Calculated properties

r2SCAN+SOC run on Al₂Cd₃ZnSr₂Si₂ [No. 5] (remark: doubtful: it includes the strain energy of another functional's geometry) finished: formation energy from the elements = -0.30 eV/atom
r2SCAN+SOC run on Cs2MgPbSe4 [I-42m] finished: formation energy from the elements = -1.05 eV/atom
SevenNet-0 (machine-learned potential) run on PdYLiSi [No. 216] finished: formation energy from the elements = -0.66 eV/atom
PET-OMat-S (machine-learned potential) run on GaGe₂P [No. 122] finished: formation energy from the elements = -0.04 eV/atom